Computed values

[mBEEF] Cu3InY2 (P4mm) (remark: doubtful: it includes the strain energy of another functional's geometry): formation energy = -0.2 eV/atom